DFT results

| Formula | Symmetry | System | Method | Remark | Result |
|---|---|---|---|---|---|
| amorphous Si3N4 with 4.3 NH2 and 4.3 NH per nm² | - | reaction N-H* + HfCl4 → N-HfCl3* + HCl at a full inhibitor layer of trichloro(propyl)silane (bound by Si(nPr)Cl3 + H* → SiC3H7Cl2* + HCl; 2.6 per nm²), 1.16 nm² cell | r2SCAN+rVV10 | not checked against measurements; an unconfirmed saddle; its edge-sharing tetrahedra may be unusually reactive; one patch of a glass that a learned potential made; the slab has a lower form | ΔE_TS (vs. separated reactants) 1.39 eV; surface reaction barrier starting from the adsorbed state 2.05 eV; inhibitor-induced shift in transition-state energy (inhibited minus uninhibited surface, each at its best site) 2.68 eV |
| low-density amorphous InGaZnO4 (5.24 g/cm³) | - | O atom (neighbours Ga at 1.91 Å (which has 3 O), Zn at 1.93 Å (4 O), Zn at 2.02 Å (3 O), Zn at 2.09 Å (4 O); 2.68 Å from the defect) at an O vacancy holding one H (charge -1; as H on metal; the missing O was bonded to 1 In, 1 Ga and 1 Zn; nearest metals In at 1.5 Å, Ga at 1.7 Å, Zn at 1.9 Å, Zn at 3.4 Å and Zn at 3.4 Å) | DFT (r2SCAN) | such values missed their lab check; a learned potential made the glass; metals trap two of the electrons, and in HSE06 such forms are almost never as stable as charge +1 | ¹⁷O C_Q -3.02 MHz; quadrupolar asymmetry parameter η_Q 0.34 |
| bare ruthenium(0001) | - | reaction [CH3S]* + HfCp(NMe2)3 → NMe2* + [CH3S]Hf(C5H5)(NMe2)2 (HfCp(NMe2)3 = (cyclopentadienyl)tris(dimethylamido)hafnium) at a full inhibitor layer of methanethiol (bound by MeSH → CH3S* + ½ H2; 6.3 per nm²), less one molecule per cell,, 1.57 nm² cell | rev-vdW-DF2//r2SCAN+rVV10 | not checked against measurements; the separated products may be too high | energy of the separated products relative to the separated reactants 1.10 eV |
| the reaction Mo(CH2CHCHCH2)* → Mo* + CH2CHCHCH2* on Mo(110) | - | - | optB88-vdW//rev-vdW-DF2 | the same calculation in rev-vdW-DF2 missed its lab check | activation energy from the adsorbed reactant 0.56 eV |
| amorphous SiO2 with 4.1 Si-CH3 per nm² | - | full inhibitor layer of aniline (bound by aniline → C6H6N* + H*, opening a bond of the surface), 1.45 nm² cell, 2.8 molecules per nm² | r2SCAN+rVV10 | one patch of a glass that a learned potential made; sensitive to the site; the slab may have a lower form; this layer may not form | widest pinhole diameter upon removal of the most weakly adsorbed molecule 4.7 Å; van der Waals surface coverage 0.73; largest pinhole diameter 4.7 Å; average adsorbate height above the surface (to the top atom of each molecule) 4.1 Å |
| aqueous Ge(OH)3-OGe(OH)3 + HF2⁻ reaction (Ge–O cleavage, GeO2 cluster model) | - | 3 further explicit waters, etchant at 1 mol/L, associative path | r2SCAN-D4/SMD//B3LYP-D4 | this method missed its lab check | ΔG(separated reactants → product complex) at 25 °C -5.5 kJ/mol |
| InP | No. 216 | ordered substitutional alloy with Ga occupying 1/4 of the In sites, neutral In3GaP4 cell of symmetry P-43m, in tension along [111], other stresses relaxed | DFT (r2SCAN) | - | ε_trans (⊥ load, ⊥ [1-10]) at ε_axial = +13.2% -1.8 %; ε_trans (⊥ load, ⊥ [1-10]) at ε_axial = +14.1% -1.8 %; ε_trans (⊥ load, ⊥ [1-10]) at ε_axial = +14.6% -1.9 %; ε_trans (⊥ load, ⊥ [1-10]) at ε_axial = +14.8% -1.9 %; ε_trans (⊥ load, ⊥ [1-10]) at ε_axial = +15% -1.9 % |
| Cl-passivated Si(110) | - | reaction AsH3(g) + Cl* → AsH2* + HCl(g) (exchange with a surface group; the two bonds swap partners) at a surface Si atom, 1.25 nm² cell | transition-state theory on r2SCAN+rVV10 | not checked against measurements; includes the strain of a crowded layer | log10 of the number of barrier crossings per second per free site from the gas at 1 Torr and 400 °C -22.4; log10 of the number of barrier crossings per second per free site from the gas at 1 Torr and 600 °C -16.9; log10 of the number of barrier crossings per second per free site from the gas at 1 Torr and 800 °C -13.3; log10 of the number of barrier crossings per second per free site from the gas at 1 Torr and 1000 °C -10.9 |
| gas-phase reaction Al(iPr-amd)Cl2 → Al(CH3)Cl2 + CH3CH(CH3)NC(CH3)NCHCH3 | - | iPr-amd: N,N'-diisopropylacetamidinate | transition-state theory on ωB97M(2)//PBE0-D3(BJ) with Lindemann falloff | the same calculation in ωB97M-V missed its lab check on main-group rates; the saddle lies below the separated products; a bond opens before this saddle, over an unknown barrier | log10 of an upper bound on the rate constant in s⁻¹ at 300 °C, in 100 Pa of N2 -11.3 |
| regular O site near the interface between amorphous InGaZnO4 and amorphous SiO2 on top of it | - | 2.2 Å into the amorphous InGaZnO4 from interface 2, total charge +1, reaction: O-H → H on another O, sought towards the channel's middle | HISS + transition-state theory with a kT/h prefactor | one path at one site in one model; the products have a lower arrangement; not checked against measurements | log10 of the reverse-reaction rate per second with zero-point vibrational energy correction, 125 °C 7.4; log10 of the reverse-reaction rate per second with zero-point vibrational energy correction, 400 °C 9.9 |
| F-terminated m-HfO2(-111) (18.3 F nm⁻²) | - | surface F atom (bonded to 2 Hf; 0.5 Å below the adsorbate-free surface's top heavy atom) beside intact adsorbed SiMe3(NMe2), coverage 0.76 per nm² | r2SCAN ΔSCF on r2SCAN+rVV10 geometries | its lab check passed, but had no case like this; the surface is metastable, as it has a lower form; a bond of the surface opens | F 1s core-level binding energy (CLBE, from the surface's pre-adsorption vacuum level, aligned to one measured peak) 691.91 eV |
| NiSi2 | No. 225 | suspended (111)-oriented film, 0.62 nm in thickness,, 6 atomic layers, both faces Si-terminated and cut 0.78 Å above the next Ni layer, with 8 F atoms/nm² adsorbed in an ordered layer on the top face, 300 K, current along [1-21] | DFT (r2SCAN) | not checked against measurements; for the clean film: a slightly lower magnetic state may exist | ballistic conductance ratio G/G_clean (same crystallographic direction) 1.14 |
| the aqueous cleavage of the Si-N bond of Si(OH)2-NH in the ring Si(OH)2NH(SiH2NH)2 (a cluster model of silicon nitride) by water (helped by H3PO4) | - | 3 further explicit waters, etchant at 1 mol/L, associative path | PBE0-D3(BJ)/SMD//B3LYP-D4 | this method missed its lab check | G(TS4) − G(separated reactants) for Si-N cleavage at 25 °C 33.6 kJ/mol; ΔG(separated reactants → product complex) at 25 °C -32.0 kJ/mol |
| wurtzite GaN | P63mc | B on Ga's site next to interstitial N, in its lowest form at each charge | DD-r2SCAN | not checked against measurements | trap level E_t − E_v (0/+) 1.70 eV; pressure coefficient of the (+1/0) charge transition level with respect to the valence band edge -8 meV/GPa; pressure derivative of the (+1/0) level depth below the conduction-band minimum 46 meV/GPa |
| C | Fd-3m | interstitial Pt | hybrid DFT (HSE06) | a lower state may be missing; spin-orbit coupling matters here, and is left out; less sure for a partly filled d or f shell; a charge may not be stable; the host's gap may be too narrow; not converged with the cell's size; this method missed its lab check | trap level E_t − E_v (2-/-) 5.01 eV; trap depth E_c − E_t (2-/-) 0.28 eV |
| TiN(111) with a complete O monolayer at the would-be N positions and 1/3 ML of H bound to O | - | Cl atom (bonded to Mo; accepting an H bond from O; one of 3 alike) of intact adsorbed MoCl5, coverage 1.08 per nm² | r2SCAN+rVV10 | an idealized termination; may be in another magnetic state; a bond of the surface opens | r(Cl-Mo) 2.34 Å; H···A hydrogen-bond length (accepted from O) 2.19 Å; height above the topmost non-hydrogen atom of the adsorbate-free surface 3.0 Å |